At the r2SCAN+rVV10 level, trigonal Bi2Mn2Te5 [P-3m1] shows a maximum local moment m_max of 4.44 Bohr magnetons, a magnetisation μ0M of 0.00 T and a lowest energy among non-FM spin configurations, referenced to FM of -17 meV per magnetic atom. At the r²SCAN level, ScZrSi4 [Amm2] shows a mass density of 4.11 g/cm³, an energy above the lowest-energy combination of other phases of 23 meV/atom, an atomization energy per atom of 5.33 eV atom⁻¹ and a N(EF) of 0.25 per eV per atom. At the r²SCAN level, monoclinic TaRh2B2 [Cc] shows a magnetic moment per atom of 0.00 μB/atom. At the LAK level, trigonal NaMg4AlP4 [P-3m1] shows a mass density of 2.24 g/cm³.